At the r²SCAN+rVV10 level, a tetragonal diplatinum silicide (112)/cubic beryllium sulfide (110) junction shows a shortest interfacial contact distance of 2.36 Å and an interfacial dipole shift of 0.564 eV.
At the r²SCAN+rVV10 level, a cubic aluminum (110)/tetragonal zinc fluoride (100) junction, coincidence cell 3 (remark: this method failed a lab check: work of separation) shows an interface separation energy of 1.03 J/m^2.
At the r²SCAN+rVV10 level, a hexagonal V2GaC (0001)/orthorhombic magnesium silicon nitride (010) junction (remark: this method failed a lab check: work of separation) shows an interface separation energy of 2.97 J/m^2.
At the r²SCAN+rVV10 level, a monoclinic Ni3Sn4 (100)/cubic cobalt disilicide (111) junction shows an interface separation energy of 2.75 J/m^2, a shortest interfacial contact distance of 2.26 Å and a work function of Ni3Sn4 minus that of CoSi2 of -0.921 eV.
At the r²SCAN+rVV10 with HSE06 band edges level, cubic strontium oxide (100) contacted by tetragonal yttrium disilicide (001) (remark: this method failed a lab check: a barrier's change between two metals on one substrate) shows a φ_Bn of 2.14 eV and a φ_Bp of 2.63 eV.
At the r²SCAN+rVV10 with HSE06 band edges level, P42/mnm SnO2(110) on P63mc GaN(10-10) shows a ΔE_v (SnO2 relative to GaN) of -1.57 eV and a ΔE_c (SnO2 relative to GaN) of -1.92 eV.
According to r²SCAN+rVV10, a cubic strontium oxide (100)/rhombohedral zinc metatitanate (10-14) junction, coincidence cell 2 has an interface separation energy of 0.792 J/m^2, a shortest interfacial contact distance of 1.83 Å and an interfacial dipole shift of -1.66 eV.
At the r²SCAN+rVV10 level, a rhombohedral KLaO2 (0001)/cubic hafnium oxide (111) junction shows an interface separation energy of 0.273 J/m^2, a shortest interfacial contact distance of 3.13 Å and an interfacial dipole shift of -1.28 eV.
At the r²SCAN+rVV10 level, Fm-3m NaF(100) on P63/m LaBr3(10-10), fit 2 shows an interface separation energy of 0.122 J/m^2, a shortest interfacial contact distance of 3.04 Å and an interfacial dipole shift of 0.227 eV.
According to r²SCAN+rVV10 with HSE06 band edges, cubic potassium zinc fluoride (100) on top of tetragonal calcium hydride iodide (001) has a ΔE_v (KZnF3 relative to CaHI) of -0.958 eV and a ΔE_c (KZnF3 relative to CaHI) of 1.51 eV.
At the r²SCAN+rVV10 with HSE06 band edges level, the interface between molybdenum (110) and titanium dioxide (110) (brookite type) shows a φ_Bn of 0.373 eV.
According to r²SCAN+rVV10, a cubic mercuric fluoride (111)/cubic calcium fluoride (111) junction has an interface separation energy of 1.06 J/m^2, a shortest interfacial contact distance of 2.36 Å and an interfacial dipole shift of 0.400 eV.
According to HSE06 + SOC, InAs0.875Sb0.125/Al0.25Ga0.75Sb on InAs(001) has a ΔE_c (Al0.25Ga0.75Sb relative to InAs0.875Sb0.125) of 1.10 eV, a ΔE_v (InAs0.875Sb0.125 relative to Al0.25Ga0.75Sb) of -0.336 eV, a theoretical band gap E_g of InAs0.875Sb0.125 of 0.136 eV and a theoretical band gap E_g of Al0.25Ga0.75Sb of 0.898 eV.
According to r²SCAN+rVV10 with HSE06 band edges, cubic magnesium silicide (110) on top of rhombohedral KPrO2 (10-14) (remark: 4f levels left out) has a ΔE_v (Mg2Si relative to KPrO2) of 3.36 eV and a ΔE_c (Mg2Si relative to KPrO2) of -1.13 eV.
At the r²SCAN+rVV10 with HSE06 band edges level, Fm-3m Pt(100) on Fm-3m RbI(100) (remark: this method failed a lab check: a barrier's change between two metals on one substrate) shows a φ_Bn of 1.76 eV and a φ_Bp of 2.85 eV.
At the r²SCAN level, dysprosium nickel germanide (DyNiGe2) in Immm shows a first-stage gravimetric Al uptake capacity of 4.9 %.
According to r²SCAN, the SiGe (100)–hafnium nitride interface has an interfacial energy γ of 1.18 J/m^2.
According to r²SCAN+rVV10, a cubic PdCu3 (110)/cubic sodium telluride (110) junction, coincidence cell 2 (remark: this method failed a lab check: work of separation) has an interface separation energy of 1.20 J/m^2.
According to r²SCAN+rVV10, an orthorhombic calcium titanate (100)/cubic zinc telluride (110) junction has an interface separation energy of 0.324 J/m^2, a shortest interfacial contact distance of 2.00 Å and an interfacial dipole shift of -0.651 eV.
At the r²SCAN+U level, Fe2Na2GeO6 in P4_3 shows a net spin moment of 0.00 μB per atom.
According to r²SCAN+rVV10, I-42d MgGeAs2(100) on R-3m MgCN2(01-12) has an interface separation energy of 0.512 J/m^2, a shortest interfacial contact distance of 2.15 Å and an interfacial dipole shift of 0.976 eV.
At the r²SCAN+rVV10 level, a cubic rubidium chloride (100)/tetragonal Sr4P2O (001) junction shows an interface separation energy of 0.701 J/m^2, a shortest interfacial contact distance of 2.94 Å and an interfacial dipole shift of -0.813 eV.
According to r²SCAN+rVV10, Cmcm TaB(001) on P4/nmm NaMgAs(001) (remark: this method failed a lab check: work of separation) has an interface separation energy of 1.32 J/m^2.
At the r²SCAN+rVV10 with HSE06 band edges level, cubic cadmium telluride (100) on top of orthorhombic Si2CN4 (100) shows a ΔE_v (CdTe relative to Si2CN4) of 1.39 eV and a ΔE_c (CdTe relative to Si2CN4) of -3.09 eV.